Simulation summary

crystal; space group; case; method; remark; electron affinity [eV]
LaFAt2; R3m; freestanding sheet, N = 2 layers; r²SCAN+D3(BJ); doubtful: the result may have an error that comes from the set-up or the analysis; 3.52
La2WN4 (001); Fddd; 16.4 Å slab; HSE06; -; 3.43
β-PbO2; P42/mnm; (110) surface, 14.1 Å film; r²SCAN+rVV10; -; 7.65
Cd4HgO5 (100); C2/m; 14.4 Å slab; r²SCAN+D3(BJ); -; 4.71
Ti2N2O (010); Cmc2_1; 9.0 Å slab; LDA; -; 3.08
Mg4SeTe3; R3m; (11-20) surface, 6.7 Å film; PBEsol+D3(BJ); -; 3.13
Cu2GeSe3; Cmc21; (110) surface, 11.7 Å film; HISS; -; 4.09
LiBi3O4At2 (110); Amm2; 4.0 Å slab; PBEsol; -; 3.26
RbNa2TaSe4 (100); I-42m; 3.8 Å slab; r2SCAN; -; 3.16
3R-tungsten disulfide; R3m; freestanding sheet, N = 4 layers; r²SCAN+rVV10; doubtful; 4.16
InAl4As3Sb2 (010); Imm2; 8.4 Å slab; HSE06; -; 3.93
Al2AsSb; Pmc21; (010) surface, 14.4 Å film; HISS; -; 3.90
SrCu2SiS4; I-42m; (100) surface, 12.3 Å film; LDA; -; 3.23
Li2TeF6 (10-11); P-31m; 9.6 Å slab; r2SCAN; -; 2.88
Ba2BiNbO6; C2/m; (010) surface, 6.0 Å film; HISS; -; 1.99
La5PAs4 (010); Immm; 6.1 Å slab; r²SCAN+D3(BJ)-ATM; -; 3.37